First-principles data

HSE06 hybrid DFT predicts that brookite TiO2 has a calculated bandgap of 3.78 eV. In experiments on it, the band gap is 3.0 eV (brookite).
DFT-LDA predicts that trigonal Ge3P4 [P31c, trigonal] (remark: doubtful: the gap is so narrow that the bands may be crossed or inverted) has a calculated bandgap of 0.14 eV.
GGA-PBE predicts that trigonal AlWN2 [P3m1, trigonal] has a calculated bandgap of 0.00 eV.
GW (G0W0@PBE) predicts that hexagonal PbSiC2 [P63mc, hexagonal] has a calculated bandgap of 1.34 eV.
PBE+D3(BJ) gives rhombohedral Bi2Se3 [R-3m] a calculated bandgap of 0.16 eV. In the lab, it shows a band gap of 0.27 eV (tetradymite, 298 K).
GGA-PBEsol gives Sc4O3S3 [P2/m] (at 8 GPa) a calculated bandgap of 0.00 eV.
HSE06 hybrid DFT predicts that zinc-blende CdSe [F-43m, cubic] has a calculated bandgap of 1.43 eV. When it is measured, the band gap is 1.7 eV (zincblende, 300 K).
HSE06@PBE gives tetragonal Bi3Ba4NaO [I4/mcm, tetragonal] a calculated bandgap of 0.87 eV.